formula, space group, system, functional, remark, E_form [eV]
orthorhombic Nb12Pd3In, "Pmmm, no. 47", "neutral missing Nb atom (VNb) (site 1 of 5), 32-atom cell, from the pure elements", hybrid DFT (HSE06), doubtful: it includes the strain energy of another functional's geometry, 2.8
tetragonal VZn2Ga, "P4/mmm, no. 123", "neutral antisite Zn on the Ga sublattice (Zn_Ga), 32-atom cell, from the pure elements", hybrid DFT (HSE06), doubtful: it includes the strain energy of another functional's geometry, 0.3
monoclinic Zr2Ti5NiSi8, "Pm, no. 6", "neutral missing Zr atom (VZr) (5-fold site), 32-atom cell, from the pure elements", r²SCAN+rVV10, doubtful: it includes the strain energy of another functional's geometry, 3.7
HfSSe, -, "neutral Se-on-Hf antisite (next to 2 S and 4 Se) in a sheet, 36-atom cell, from the pure elements", DFT (LDA), doubtful: it includes the strain energy of another functional's geometry, 5.3
BaPbOsO6, P312, "neutral O interstitial, 27-atom cell, from the pure elements", DFT-PBEsol, doubtful, 0.6
In3GaAl3N7, Cm, "neutral Ga-on-Al antisite (site 3 of 3), 42-atom cell, from the pure elements", DFT-PBEsol, -, 1.7
orthorhombic MgLaNO, "Pmc21, no. 26", "neutral missing N atom (VN), 32-atom cell, from the pure elements", hybrid DFT (HSE06), -, 2.5
Ag3Cu2Al3, P3m1, "neutral Al-on-Cu antisite (next to 3 Al and 9 Cu), 32-atom cell, from the pure elements", hybrid DFT (HSE06), doubtful: it includes the strain energy of another functional's geometry, -0.1